DFT results

At the r²SCAN+rVV10 level, wurtzite-structure AlN with 16.7% of its cation sites occupied by Gd (zero pressure, one Al₄₀Gd₈N₄₈ SQS, single-domain state) (remark: not checked against measurements) shows a C11 of 312 GPa, a C12 of 137 GPa, a C13 of 115 GPa, a C33 of 302 GPa and a C44 of 92 GPa. At the GGA-PBEsol level, vacancy-compensated Mg-doped wurtzite Al₀.₇₅Sc₀.₂₅N (Mg on 6.25% of cation sites, vacancies on 2.08% of N sites) (zero pressure, one Al₃₃Sc₁₂Mg₃N₄₇ SQS, single-domain state) (remark: not checked against measurements) shows a C11 of 283 GPa, a C12 of 140 GPa, a C13 of 119 GPa, a C33 of 195 GPa and a C44 of 91 GPa. At the r²SCAN level, wurtzite-structure Al₀.₈₃Sc₀.₁₇N with 2.08% of its cation sites occupied by La (zero pressure, one Al₃₉Sc₈LaN₄₈ SQS, single-domain state) (remark: not checked against measurements) shows a C11 of 334 GPa, a C12 of 140 GPa, a C13 of 121 GPa, a C33 of 281 GPa and a C44 of 101 GPa. At the DFT-LDA level, gadolinium-doped ZrO₂ in the polar Pca2_1 phase, Gd on 12.5% of cation sites with compensating V_O on 3.12% of O sites (no applied stress, random alloy modelled by one Zr₂₈Gd₄O₆₂ SQS, single-domain, axis convention: 1 the longest axis, 3 parallel to P on the fluorite-referenced branch) (remark: not checked against measurements; a more distorted form of the stress-free polar phase is lower) shows a C11 of 308 GPa, a C22 of 374 GPa, a C33 of 387 GPa, a C23 of 145 GPa, a C13 of 134 GPa and a C12 of 153 GPa. At the r²SCAN+rVV10 level, w-Al₀.₇₅Sc₀.₂₅N with 2.08% of the anion sites occupied by C and 2.08% by O (zero pressure, one Al₃₆Sc₁₂CN₄₆O SQS, single-domain state) (remark: not checked against measurements) shows a C11 of 333 GPa, a C12 of 153 GPa, a C13 of 128 GPa, a C33 of 241 GPa and a C44 of 108 GPa. According to r²SCAN+rVV10, polar orthorhombic (Pca21) HfO₂ with Y on 6.25% of the cation sites and Nb on 6.25% of the cation sites (coherently strained (001) film, 0% biaxial, disorder represented by one Hf₂₈Y₂Nb₂O₆₄ quasirandom cell, single ferroelectric domain, 1-axis long, 3-axis parallel to the fluorite-referenced polarization) (remark: not checked against measurements) has a C11 of 391 GPa, a C22 of 406 GPa, a C33 of 394 GPa, a C23 of 132 GPa, a C13 of 115 GPa and a C12 of 151 GPa. According to GGA-PBEsol, wurtzite-structure Al₀.₇₅Sc₀.₂₅N with 16.7% of its cation sites occupied by Y (film orientation (0001), -2% biaxial strain, single quasi-random Al₂₈Sc₁₂Y₈N₄₈ supercell, mono-domain) (remark: not checked against measurements) has a C11 of 258 GPa, a C12 of 148 GPa, a C13 of 129 GPa, a C33 of 206 GPa and a C44 of 70 GPa. According to GGA-PBEsol, Y–Ti co-doped polar o-phase HfO₂ (Pca2_1) with Y on 6.25% and Ti on 3.12% of cation sites, compensated by vacancies on 1.56% of O sites (no applied stress, random alloy modelled by one Hf₂₉Y₂TiO₆₃ SQS, single-domain, axis convention: 1 the longest axis, 3 parallel to P on the fluorite-referenced branch) (remark: not checked against measurements) has a C11 of 368 GPa, a C22 of 380 GPa, a C33 of 383 GPa, a C23 of 130 GPa, a C13 of 118 GPa and a C12 of 147 GPa. According to GGA-PBEsol, wurtzite AlN with In on 8.33% of the cation sites ((0001) film at +3% biaxial strain, one quasi-random Al44In4N48 cell, single domain) (remark: not checked against measurements) has a C11 of 311 GPa, a C12 of 94 GPa, a C13 of 102 GPa, a C33 of 263 GPa and a C44 of 112 GPa. At the DFT-LDA level, Mg-Ti co-doped wurtzite AlN with 8.33% Mg and 8.33% Ti on the cation sites (film orientation (0001), 0% biaxial strain, single quasi-random Al₄₀Mg₄Ti₄N₄₈ supercell, mono-domain) (remark: not checked against measurements) shows a C11 of 358 GPa, a C12 of 147 GPa, a C13 of 122 GPa, a C33 of 296 GPa and a C44 of 106 GPa. According to GGA-PBEsol, wurtzite-structure AlN with 16.7% of its cation sites occupied by Y (film orientation (0001), -3% biaxial strain, single quasi-random Al₄₀Y₈N₄₈ supercell, mono-domain) (remark: not checked against measurements) has a C11 of 326 GPa, a C12 of 162 GPa, a C13 of 125 GPa, a C33 of 328 GPa and a C44 of 70 GPa. According to DFT-LDA, wurtzite GaN with Lu on 33.3% of the cation sites ((0001) film at -2% biaxial strain, one quasi-random Ga32Lu16N48 cell, single domain) (remark: not checked against measurements) has a C11 of 276 GPa, a C12 of 150 GPa, a C13 of 132 GPa, a C33 of 267 GPa and a C44 of 57 GPa. According to DFT-LDA, Na-In co-doped wurtzite ZnO with 8.33% Na and 8.33% In on the cation sites (zero pressure, one Zn₄₀Na₄In₄O₄₈ SQS, single-domain state) (remark: not checked against measurements; the gap is narrow, which makes responses unsure) has a C11 of 196 GPa, a C12 of 124 GPa, a C13 of 110 GPa, a C33 of 189 GPa and a C44 of 34 GPa. At the GGA-PBEsol level, wurtzite-structure GaN with 58.3% of its cation sites occupied by Sc (zero pressure, one Sc₂₈Ga₂₀N₄₈ SQS, single-domain state) (remark: not checked against measurements) shows a C11 of 254 GPa, a C12 of 163 GPa, a C13 of 127 GPa, a C33 of 109 GPa and a C44 of 97 GPa. According to GGA-PBEsol, vacancy-compensated Ca-doped wurtzite AlN (Ca on 18.8% of cation sites, vacancies on 6.25% of N sites) (zero pressure, one Al₃₉Ca₉N₄₅ SQS, single-domain state) (remark: not checked against measurements) has a C11 of 256 GPa, a C12 of 121 GPa, a C13 of 93 GPa, a C33 of 198 GPa and a C44 of 82 GPa. At the r²SCAN+rVV10 level, wurtzite GaN with Mg on 4.17% of the cation sites and O on 4.17% of the anion sites (zero pressure, one Ga₄₆Mg₂N₄₆O₂ SQS, single-domain state) (remark: not checked against measurements) shows a C11 of 352 GPa, a C12 of 135 GPa, a C13 of 99 GPa, a C33 of 384 GPa and a C44 of 93 GPa.